DFT results

crystal, symmetry, system, method, remark, result
tetragonal TiWN2, P4/mmm, on the lattice of TiNbN2, PBE, -, electronic DOS in a window of about ±0.2 eV centered on the Fermi energy 0.539 states/eV per atom
AgAuCuSn, P3m1, -1% biaxial strain in the (0001) plane, r²SCAN, -, electronic DOS in a window of about ±0.2 eV centered on the Fermi energy 0.378 states/eV per atom; average band velocity magnitude at EF 9.390 10⁵ m/s; average in-plane stress (σxx + σyy)/2 (tensile > 0) -1.365 GPa
TiNiZn2, Fm-3m, -, PBEsol, -, electronic DOS in a window of about ±0.2 eV centered on the Fermi energy 0.506 states/eV per atom; average band velocity magnitude at EF 2.894 10⁵ m/s
tetragonal YCu2Ge2, I4/mmm, -, PBEsol, -, electronic DOS in a window of about ±0.2 eV centered on the Fermi energy 0.226 states/eV per atom
rhombohedral Ta3Zr2C3Si2, R3m, on the lattice of Ta3Ti2C3Si2, PBEsol, -, electronic DOS in a window of about ±0.2 eV centered on the Fermi energy 0.506 states/eV per atom
orthorhombic Mn2CuAl, Pmmm, +0.75% shear strain between [010] and [100], PBEsol, -, electronic DOS in a window of about ±0.2 eV centered on the Fermi energy 0.804 states/eV per atom; average band velocity magnitude at EF 3.145 10⁵ m/s; spin polarization ratio near the Fermi energy -35.92 %; maximum atom-resolved spin moment 2.628 μ_B; strain energy per atom 0.284 meV atom⁻¹
monoclinic TaWSi4, C2/m, -3% uniaxial strain along [100], PBE, -, electronic DOS in a window of about ±0.2 eV centered on the Fermi energy 0.231 states/eV per atom; strain energy per atom 18.50 meV atom⁻¹; axial stress under uniaxial loading (tensile positive) -14.17 GPa
monoclinic Pt3Zn3Ge2, Pm, -, PBE, -, electronic DOS in a window of about ±0.2 eV centered on the Fermi energy 0.316 states/eV per atom
monoclinic SnSi3C2Ge2, Pm, -1.6% biaxial strain in the (010) plane, PBE, -, electronic DOS in a window of about ±0.2 eV centered on the Fermi energy 0.045 states/eV per atom
GaVCSn, P3m1, on the lattice of GaVCGe, vdW-DF-cx, -, electronic DOS in a window of about ±0.2 eV centered on the Fermi energy 0.636 states/eV per atom; average band velocity magnitude at EF 2.732 10⁵ m/s
orthorhombic AgAl, Cmmm, -, r²SCAN, -, electronic DOS in a window of about ±0.2 eV centered on the Fermi energy 0.250 states/eV per atom; average band velocity magnitude at EF 10.94 10⁵ m/s
TiTaCoAl3, Amm2, +1.5% biaxial strain in the (010) plane, vdW-DF-cx, -, electronic DOS in a window of about ±0.2 eV centered on the Fermi energy 0.477 states/eV per atom; strain energy per atom 4.043 meV atom⁻¹; average in-plane stress (σxx + σyy)/2 (tensile > 0) 2.787 GPa
BiVO4, P-4m2, on the lattice of BiNbO4, vdW-DF-C09, -, electronic DOS in a window of about ±0.2 eV centered on the Fermi energy 0.461 states/eV per atom; spin polarization ratio near the Fermi energy 40.46 %; maximum atom-resolved spin moment 0.354 μ_B
hexagonal Cu4MgSi, P-6m2, at 10 GPa, PBE, -, electronic DOS in a window of about ±0.2 eV centered on the Fermi energy 0.144 states/eV per atom
Zintl phase NaTl, -, -, PBE+D3(BJ), -, electronic DOS in a window of about ±0.2 eV centered on the Fermi energy 0.335 states/eV per atom; average band velocity magnitude at EF 7.067 10⁵ m/s
AuCu3-type ScGa3, -, -, PBE, -, electronic DOS in a window of about ±0.2 eV centered on the Fermi energy 0.438 states/eV per atom
trigonal SnSeTe, P3m1, -, SCAN, -, electronic DOS in a window of about ±0.2 eV centered on the Fermi energy 0.504 states/eV per atom; average band velocity magnitude at EF 7.332 10⁵ m/s
hexagonal LaNi4Cu, P-6m2, +0.5% uniaxial strain along [0001], PBE, -, electronic DOS in a window of about ±0.2 eV centered on the Fermi energy 0.936 states/eV per atom; spin polarization ratio near the Fermi energy -32.56 %; maximum atom-resolved spin moment 0.166 μ_B
orthorhombic W2CoAg, Pmmm, on the lattice of Ru2CoAg, LAK, -, electronic DOS in a window of about ±0.2 eV centered on the Fermi energy 0.525 states/eV per atom; average band velocity magnitude at EF 4.302 10⁵ m/s; spin polarization ratio near the Fermi energy 6.87 %; maximum atom-resolved spin moment 1.558 μ_B
monoclinic ordered PtS0.5Se1.5, Cm, -, rev-vdW-DF2, doubtful, electronic DOS in a window of about ±0.2 eV centered on the Fermi energy 0.182 states/eV per atom
hexagonal Y2CrCoO6, P-6m2, -, PBE, -, electronic DOS in a window of about ±0.2 eV centered on the Fermi energy 0.621 states/eV per atom; spin polarization ratio near the Fermi energy -4.64 %; maximum atom-resolved spin moment 2.708 μ_B
monoclinic Sb4Se2STe3, Cm, -, rSCAN, "doubtful: the average over energy may be far from the value at the Fermi level itself, and can even change the other way", electronic DOS in a window of about ±0.2 eV centered on the Fermi energy 0.177 states/eV per atom
orthorhombic Co2NiCu, Pmm2, -2.4% biaxial strain in the (001) plane, r²SCAN, -, electronic DOS in a window of about ±0.2 eV centered on the Fermi energy 0.847 states/eV per atom; average band velocity magnitude at EF 3.174 10⁵ m/s; spin polarization ratio near the Fermi energy -67.69 %; maximum atom-resolved spin moment 1.897 μ_B; strain energy per atom 14.26 meV atom⁻¹; average in-plane stress (σxx + σyy)/2 (tensile > 0) -8.921 GPa
trigonal Sn2TaSe3Te3, P3m1, -, optB88-vdW, -, electronic DOS in a window of about ±0.2 eV centered on the Fermi energy 0.610 states/eV per atom